According to r2SCAN+rVV10, the (011) surface of C5H6O6U [P21/c] (ending in O over half a plane of O and H, from the bulk band edges) has an E_vac − E_CBM of 5.0 eV.
According to r²SCAN, the (120) surface of Na3GaB4O9 [P21/m] (O-terminated, with O, Na and B beneath, from the bulk band edges) has an E_vac − E_CBM of 1.8 eV.
According to HSE, the (102) surface of ScAsS [Pnma] (As-terminated, with S beneath, from the bulk band edges) has an E_vac − E_CBM of 5.5 eV.
According to r²SCAN, the (01-11) surface of B2O3-I (BO2-terminated, with O beneath, from the bulk band edges) has an E_vac − E_CBM of 1.3 eV.